Calculated properties

Calculations on Ba2RhIr (space group R3m) with r2SCAN+rVV10 yield a field gradient Vzz (Rh) of 5.49 ×10²¹ V/m² and a field gradient's asymmetry (Rh) of 0.00.

Calculations on Sc12Co6Al (space group Im-3, no. 204) with DFT (r2SCAN) yield a field gradient Vzz (Sc) of 1.93 ×10²¹ V/m², a field gradient's asymmetry (Sc) of 0.81, a quadrupole coupling size (Sc) of 10.3 MHz, a highest NQR line (Sc) of 2.05 MHz, a field gradient Vzz (Co) of 5.17 ×10²¹ V/m² and a field gradient's asymmetry (Co) of 0.77.